Computed values

With r2SCAN, we obtain for an O atom (bonded to 3 In and 1 Zn; 3.46 Å from the defect) at an O vacancy (charge +2; the missing O was bonded to 1 In and 3 Zn; nearest metals Zn at 1.8 Å, Zn at 2.0 Å, In at 2.7 Å, Zn at 2.7 Å and In at 3.3 Å) in amorphous oxide of In and Zn in the atomic ratio 2:1 (remark: not checked against measurements; a learned potential made the glass; without the cell's charged background, about 0.2 eV higher per unit of positive charge; with the core hole its sign may differ) an initial-state O 1s core-level shift (CLS) from the mean O binding energy in the defect-free film of 0.14 eV and an initial-state chemical shift of the O 1s XPS binding energy from the same atom's defect-free value of 0.20 eV.

Calculations on an O atom (bonded to 1 Ga and 2 Zn; 3.58 Å from the defect) at an O vacancy (charge +2; the missing O was bonded to 2 Ga and 2 Zn; nearest metals Ga at 1.9 Å, Zn at 2.2 Å, Zn at 2.3 Å, Ga at 3.3 Å and Zn at 3.6 Å) in amorphous oxide of Ga and Zn in the atomic ratio 1:1 with r2SCAN (remark: not checked against measurements; a learned potential made the glass; includes a lasting rearrangement of the glass; without the cell's charged background, about 0.2 eV higher per unit of positive charge; with the core hole its sign may differ) yield an initial-state O 1s core-level shift (CLS) from the mean O binding energy in the defect-free film of -0.30 eV and an initial-state chemical shift of the O 1s XPS binding energy from the same atom's defect-free value of -0.29 eV.

Calculations on an O atom (bonded to 1 Ga and 3 Zn; 3.46 Å from the defect) (the lower in shift of 2 such) at an O vacancy holding two H (charge +2; as one H on metal and a hydroxyl; the missing O was bonded to 2 Ga and 1 Zn; nearest metals Ga at 1.9 Å, Ga at 1.9 Å, Ga at 2.9 Å, Zn at 3.0 Å and Zn at 3.3 Å) in amorphous Ga-Zn oxide (Ga:Zn = 1:2) with r2SCAN (remark: not checked against measurements; a learned potential made the glass; without the cell's charged background, about 0.2 eV higher per unit of positive charge; with the core hole its sign may differ) yield an initial-state O 1s core-level shift (CLS) from the mean O binding energy in the defect-free film of 0.34 eV and an initial-state chemical shift of the O 1s XPS binding energy from the same atom's defect-free value of 0.04 eV.

With r2SCAN, we obtain for an O atom (bonded to 3 Ga; 3.95 Å from the defect) at interstitial H (charge -1; as a hydroxyl; nearest metals In at 2.5 Å, Ga at 2.6 Å, Ga at 2.6 Å, In at 3.0 Å and Ga at 3.2 Å) in amorphous oxide of In and Ga in the atomic ratio 1:5 (remark: not checked against measurements; a learned potential made the glass; metals trap two of the electrons, and in HSE06 such forms are almost never as stable as charge +1; without the cell's charged background, about 0.2 eV higher per unit of positive charge; with the core hole its sign may differ) an initial-state O 1s core-level shift (CLS) from the mean O binding energy in the defect-free film of 0.52 eV and an initial-state chemical shift of the O 1s XPS binding energy from the same atom's defect-free value of 0.00 eV.

With r2SCAN, we obtain for an O atom (bonded to 1 In, 1 Ga and 2 Zn; 3.15 Å from the defect) at an O vacancy (charge 0; the missing O was bonded to 2 In and 2 Zn; nearest metals In at 1.3 Å, Zn at 2.1 Å, In at 2.4 Å, Zn at 3.1 Å and Zn at 3.1 Å) in a-In–Ga–Zn–O with cation ratio In:Ga:Zn = 2:1:3 (remark: not checked against measurements; a learned potential made the glass; with the core hole its sign may differ) an initial-state O 1s core-level shift (CLS) from the mean O binding energy in the defect-free film of 0.92 eV and an initial-state chemical shift of the O 1s XPS binding energy from the same atom's defect-free value of 0.14 eV.

With r2SCAN, we obtain for an O atom (bonded to 1 In and 2 Ga; 2.35 Å from the defect) at an O vacancy holding one H (charge -1; as H on metal; the missing O was bonded to 1 In, 1 Ga and 2 Zn; nearest metals Ga at 1.8 Å, Zn at 2.1 Å, In at 2.4 Å, Zn at 2.7 Å and Ga at 3.2 Å) in a-In–Ga–Zn–O with cation ratio In:Ga:Zn = 3:2:1 (remark: not checked against measurements; a learned potential made the glass; it may ionize in a larger cell; metals trap two of the electrons, and in HSE06 such forms are almost never as stable as charge +1; without the cell's charged background, about 0.2 eV higher per unit of positive charge; with the core hole its sign may differ) an initial-state O 1s core-level shift (CLS) from the mean O binding energy in the defect-free film of 0.26 eV and an initial-state chemical shift of the O 1s XPS binding energy from the same atom's defect-free value of 0.16 eV.

Calculations on an O atom (bonded to 1 In, 2 Ga and 1 Zn; 2.82 Å from the defect) at interstitial H (charge -1; as H on metal; nearest metals In at 1.9 Å, In at 2.1 Å, Ga at 2.8 Å, In at 3.0 Å and Ga at 3.0 Å) in amorphous In-Ga-Zn oxide (In:Ga:Zn = 1:4:1) with r2SCAN (remark: not checked against measurements; a learned potential made the glass; usually not the lowest form at this charge; without the cell's charged background, about 0.2 eV higher per unit of positive charge; with the core hole its sign may differ) yield an initial-state O 1s core-level shift (CLS) from the mean O binding energy in the defect-free film of 0.34 eV and an initial-state chemical shift of the O 1s XPS binding energy from the same atom's defect-free value of -0.23 eV.

With r2SCAN, we obtain for an O atom (bonded to 2 In and 2 Zn; 3.46 Å from the defect) at an O vacancy (charge 0; the missing O was bonded to 2 In and 2 Zn; nearest metals Zn at 1.6 Å, Zn at 1.7 Å, In at 2.0 Å, In at 2.3 Å and Ga at 3.3 Å) in a-In–Ga–Zn–O with cation ratio In:Ga:Zn = 5:1:3 (remark: not checked against measurements; a learned potential made the glass; the structure isn't a minimum in HSE06; with the core hole its sign may differ) an initial-state O 1s core-level shift (CLS) from the mean O binding energy in the defect-free film of -0.17 eV and an initial-state chemical shift of the O 1s XPS binding energy from the same atom's defect-free value of 0.00 eV.

With r2SCAN, we obtain for an O atom (bonded to 3 In and 1 Zn; 2.83 Å from the defect) at an O vacancy with one H 2.8 Å away (charge -1; as H on metal; the missing O was bonded to 3 In; the metals nearest to the vacant site are In at 1.5 Å, In at 1.9 Å, In at 2.3 Å, In at 2.8 Å and In at 3.4 Å) in amorphous In-Zn oxide (In:Zn = 5:1) (remark: not checked against measurements; a learned potential made the glass; metals trap two of the electrons, and in HSE06 such forms are almost never as stable as charge +1; without the cell's charged background, about 0.2 eV higher per unit of positive charge; with the core hole its sign may differ) an initial-state O 1s core-level shift (CLS) from the mean O binding energy in the defect-free film of 0.28 eV and an initial-state chemical shift of the O 1s XPS binding energy from the same atom's defect-free value of 0.13 eV.

With r2SCAN, we obtain for an O atom (bonded to 3 In and 1 Zn; to 2 In and 1 Zn without the defect; 2.51 Å from the defect) at interstitial H (charge -1; as H on metal; nearest metals In at 1.8 Å, In at 2.0 Å, Zn at 2.4 Å, Zn at 2.7 Å and In at 3.2 Å) in a-In–Ga–Zn–O with cation ratio In:Ga:Zn = 2:1:2 (remark: not checked against measurements; a learned potential made the glass; usually not the lowest form at this charge; without the cell's charged background, about 0.2 eV higher per unit of positive charge; with the core hole its sign may differ) an initial-state O 1s core-level shift (CLS) from the mean O binding energy in the defect-free film of 0.04 eV and an initial-state chemical shift of the O 1s XPS binding energy from the same atom's defect-free value of -0.25 eV.

With r2SCAN, we obtain for an O atom (bonded to 1 In and 3 Ga; 3.90 Å from the defect) at interstitial H (charge -1; as a hydroxyl; nearest metals Ga at 2.4 Å, Ga at 2.6 Å, In at 2.6 Å, Ga at 2.7 Å and In at 3.0 Å) in amorphous In-Ga oxide (In:Ga = 1:2) (remark: not checked against measurements; a learned potential made the glass; metals trap two of the electrons, and in HSE06 such forms are almost never as stable as charge +1; without the cell's charged background, about 0.2 eV higher per unit of positive charge; with the core hole its sign may differ) an initial-state O 1s core-level shift (CLS) from the mean O binding energy in the defect-free film of 1.17 eV and an initial-state chemical shift of the O 1s XPS binding energy from the same atom's defect-free value of 0.12 eV.

Calculations on an O atom (bonded to 3 In and 1 Ga; 2.57 Å from the defect) at an O vacancy holding one H (charge -1; as H on metal; the missing O was bonded to 2 In and 1 Ga; nearest metals In at 1.6 Å, Ga at 1.8 Å, In at 2.2 Å, In at 3.5 Å and In at 3.5 Å) in amorphous oxide of In and Ga in the atomic ratio 2:1 with r2SCAN (remark: not checked against measurements; a learned potential made the glass; it may ionize in a larger cell; metals trap two of the electrons, and in HSE06 such forms are almost never as stable as charge +1; without the cell's charged background, about 0.2 eV higher per unit of positive charge; with the core hole its sign may differ) yield an initial-state O 1s core-level shift (CLS) from the mean O binding energy in the defect-free film of 0.40 eV and an initial-state chemical shift of the O 1s XPS binding energy from the same atom's defect-free value of 0.05 eV.

Calculations on an O atom (bonded to 1 Ga and 2 Zn; 3.18 Å from the defect) at an O vacancy holding one H (charge +1; as H on metal; the missing O was bonded to 2 Ga and 1 Zn; nearest metals Ga at 1.8 Å, Zn at 2.1 Å, Ga at 2.7 Å, Ga at 3.6 Å and Ga at 3.6 Å) in amorphous oxide of Ga and Zn in the atomic ratio 2:1 with r2SCAN (remark: not checked against measurements; a learned potential made the glass; without the cell's charged background, about 0.2 eV higher per unit of positive charge; with the core hole its sign may differ) yield an initial-state O 1s core-level shift (CLS) from the mean O binding energy in the defect-free film of -0.46 eV and an initial-state chemical shift of the O 1s XPS binding energy from the same atom's defect-free value of 0.32 eV.

Calculations on an O atom (bonded to 1 In and 3 Zn; 3.73 Å from the defect) at interstitial H (charge +1; as a hydroxyl; nearest metals Zn at 2.3 Å, Zn at 2.4 Å, Zn at 2.5 Å, Zn at 2.5 Å and Zn at 2.8 Å) in amorphous In-Zn oxide (In:Zn = 1:5) with r2SCAN (remark: not checked against measurements; a learned potential made the glass; without the cell's charged background, about 0.2 eV higher per unit of positive charge; with the core hole its sign may differ) yield an initial-state O 1s core-level shift (CLS) from the mean O binding energy in the defect-free film of -0.12 eV and an initial-state chemical shift of the O 1s XPS binding energy from the same atom's defect-free value of -0.10 eV.

With r2SCAN, we obtain for an O atom (bonded to 4 Zn; 3.53 Å from the defect) at an O vacancy holding two H (charge +2; as one H on metal and a hydroxyl; the missing O was bonded to 1 Ga and 3 Zn; nearest metals Ga at 1.8 Å, Zn at 1.9 Å, Zn at 2.5 Å, Ga at 3.2 Å and Zn at 3.2 Å) in amorphous oxide of Ga and Zn in the atomic ratio 1:5 (remark: not checked against measurements; a learned potential made the glass; without the cell's charged background, about 0.2 eV higher per unit of positive charge; with the core hole its sign may differ) an initial-state O 1s core-level shift (CLS) from the mean O binding energy in the defect-free film of 0.27 eV and an initial-state chemical shift of the O 1s XPS binding energy from the same atom's defect-free value of -0.12 eV.

Calculations on an O atom (bonded to 2 In and 1 Ga; 3.90 Å from the defect) at an O vacancy (charge 0; the missing O was bonded to 2 In and 2 Zn; nearest metals Zn at 1.4 Å, Zn at 1.5 Å, In at 2.4 Å, In at 2.6 Å and Zn at 3.6 Å) in amorphous In-Ga-Zn oxide (In:Ga:Zn = 3:1:1) with r2SCAN (remark: not checked against measurements; a learned potential made the glass; with the core hole its sign may differ) yield an initial-state O 1s core-level shift (CLS) from the mean O binding energy in the defect-free film of 0.34 eV and an initial-state chemical shift of the O 1s XPS binding energy from the same atom's defect-free value of -0.03 eV.